At the SG4 level, a Ge substitutional on C ($\mathrm{Ge_{C}}$) (site 1 of 2) in Nb$_5$Ta$_5$C$_2$N$_3$ (P3m1, No. 156) (with 25% germanium) shows a density of states within about 0.4 eV of the Fermi energy of 0.436 states/eV per atom.
At the r²SCAN level, a neutral Sn vacancy ($\mathrm{V_{Sn}}$) (site 4 of 4) in intermetallic Au$_3$Cu$_5$Sn$_8$ (P$\bar{3}$m1, No. 164) (supercell of 48 atoms) shows an average outward displacement of the defect's nearest neighbors of -0.010 Å and a largest host-atom relaxation distance of 0.076 Å.
According to vdW-DF3-opt1, Pb substituting for Ca in CaYSc2Se4 (P2/m) (1 in 4) has a density of states within about 0.4 eV of the Fermi energy of 0.564 states/eV per atom.
According to HSE, a neutral C interstitial in CuSn2SeS3 (R-3m) (28-atom cell) has a density of states within about 0.4 eV of the Fermi energy of 0.140 states/eV per atom.
According to r²SCAN, Ba3Cu3Si2 (R-3m) has a cell length a of 5.808 Å and a c-axis lattice parameter of 20.35 Å.
At the GAM level, the (100) surface of ZrNiGe (Pnma) (9.8 Å film) shows a workfunction of 4.24 eV.
According to HSE, a S substitutional on As ($\mathrm{S_{As}}$) (site 1 of 4) in AlGa$_2$BAs$_4$ (Cm, No. 8) (site fraction 1/36) has a computed widest gap in the density of states around E$_F$ of 1.272 eV and a computed HOMO-LUMO gap of 0.000 eV.
At the GGA-PBEsol level, BeZnTe$_2$ (beryllium zinc telluride) (Pmc2$_1$, No. 26) shows a ΔE$_f$ of -0.36 eV atom⁻¹.
At the SG4 level, intermetallic Ta$_2$NbW$_{13}$ (Amm2, No. 38) shows a density of states within about 0.4 eV of the Fermi energy of 0.409 states/eV per atom.
According to r²SCAN, Sn substituting for Al (site 3 of 3) in In3Al3PAs5 (R3) (1 in 6) has a computed widest gap in the density of states around E$_F$ of 0.833 eV and a computed HOMO-LUMO gap of 0.000 eV.
According to HSE, a (10$\bar{1}$0) slab of Cs$_2$LiCrBr$_6$ (cesium lithium chromium bromide) (P$\bar{3}$m1, No. 164) (12.9 Å thick layer) has a maximum spin magnetic moment on a single atom of 2.964 μB.
According to rVV10, a sheet of ordered Sn$_{0.5}$Ge$_{0.5}$In$_2$Te$_4$ (C2/m, No. 12) (2 monolayers) has an electron affinity χ of 5.12 eV.
At the r²SCAN level, BaSrCdAs$_2$ (barium strontium cadmium arsenide) (Cmc2$_1$, No. 36) shows a cell volume per atom of 30.6 Å³ per atom.
According to PBEsol+D3(BJ), ordered Ga$_{0.75}$Al$_{0.25}$P$_{0.5}$Sb$_{0.125}$As$_{0.375}$ (Cm, No. 8) (remark: doubtful: it includes the strain energy of another functional's geometry) has a mixing energy relative to Ga$_3$AlP$_2$Sb$_2$ and Ga$_3$AlP$_2$As$_2$ in the Pm structure of 9.527 meV per atom.
According to HSE, Ga$_2$AlCu$_4$BS$_8$ (C2, No. 5) has a cell volume per atom of 17.6 Å³ per atom.
At the MVS level, CrFCl$_2$ (Immm, No. 71) shows a maximum spin magnetic moment on a single atom of 2.910 μB.
At the PET-OMat-S (machine-learned potential) level, ordered Rb$_{0.5}$Na$_{0.5}$HgBr$_3$ (R$\bar{3}$, No. 148) shows an elastic stiffness coefficient c$_{44}$ of 2.71 GPa, a VRH Poisson's ratio of 0.385, a polycrystalline longitudinal elastic wave velocity v$_l$ of 1.791 km/s, a polycrystalline transverse sound velocity of 0.774 km/s and a Debye characteristic temperature from elastic data of 76.75 K.
At the rev-vdW-DF2 level, a neutral B interstitial ($\mathrm{B_{i}}$) in intermetallic NbPdCu$_4$ (F$\bar{4}$3m, No. 216) (supercell of 24 atoms) shows a density of states within about 0.4 eV of the Fermi energy of 0.475 states/eV per atom.
At the r²SCAN level, an As substitutional on S ($\mathrm{As_{S}}$) (next to 1 Sb) in Cu$_2$Ba$_3$Rb$_2$Sb$_2$S$_{10}$ (P$\bar{1}$, No. 2) (site fraction 1/20) shows a net μ$_{spin}$ per cell of 1 μB and a maximum spin magnetic moment on a single atom of 0.400 μB.
At the PBEsol+D3 level, ordered HgSe$_{0.2}$Te$_{0.8}$(0 1 0) (Cm, No. 8) (9.1 Å thick layer) (remark: doubtful: the cells may differ in a second way, such as a distortion that only some of them made, so their differences needn't come from the stated change) shows a computed band-gap energy of 0.94 eV.
According to HSE, Ag$_2$GeS$_3$(0 1 0) (Cc, No. 9) (6.0 Å thick layer) has an electron affinity χ of 4.18 eV.
At the vdW-DF level, ZnCd$_5$S$_4$TeSe (Pm, No. 6) shows a ΔE$_f$ of -0.76 eV atom⁻¹.
At the HSE level, intermetallic MgGa$_2$(1 1 0) (I4/mmm, No. 139) (8.6 Å thick layer) shows a density of states within about 0.2 eV of the Fermi energy of 0.348 states/eV per atom.
According to GW (G0W0 from PBEsol), a sheet of SnPt$_2$O$_6$ (tin platinum oxide) (C2/m, No. 12) (1-layer-thick film) has a computed band-gap energy of 3.93 eV.